Formula, Space group, Theory, Result, lab value
Ba2CuPdO4, Amm2, r²SCAN, mass density 6.24 g/cm^3; energy relative to the most stable decomposition products 25 meV atom⁻¹; cohesive energy 4.74 eV atom⁻¹, -
Ag2WSe4, "I-4, tetragonal", r2SCAN+rVV10, theoretical energy gap 0.5 eV, -
Tl5Zn2F13, "Cmmm, orthorhombic", r²SCAN, ΔHf -2.2 eV atom⁻¹, -
AsCl5, "R3m, rhombohedral", r2SCAN+D3, mass density 2.31 g/cm^3, -
Cs2H17, "Pmm2, orthorhombic", HSE, theoretical energy gap 3.5 eV, -
KNa2BO3, "Pmmn, orthorhombic", HSE, theoretical energy gap 4.7 eV, -
Ti2TcFe, "Fm-3m, cubic", r²SCAN, volume per atom 14 A^3/atom, -
RbCaCl3, "Pnma, orthorhombic", GGA-PBE, net spin moment 0.0 μB per atom, -
La2Ni3Ir, "R-3m, rhombohedral", r²SCAN, ΔHf -0.4 eV atom⁻¹, -
ThTa2O7, "C2/m, monoclinic", r²SCAN, net spin moment 0.0 μB per atom, -
Li3PS4, I-42m, r2SCAN+rVV10, ΔHf -1.1 eV atom⁻¹, -
LiMnCrF6, "R3, rhombohedral", r²SCAN, net spin moment 0.2 μB per atom, LiMnCrF6 (phase not stated): saturation moment per atom 0.456 μB (4.2 K)